Computed values

zinc-blende GaAs, silicon-vacancy pair (Si_Ga–V_Ga), charge 0, spin 1, about C1 symmetry, nucleus: As with 3 Ga at 2.43 to 2.46 Å, 3.66 Å from the atom with the most spin
functional: r2SCAN on HSE06 geometries
remark: the ground state is unsure; rough, as it's sensitive to the k-mesh
quadrupole coupling eQVzz/h of ⁷⁵As: -37.9 MHz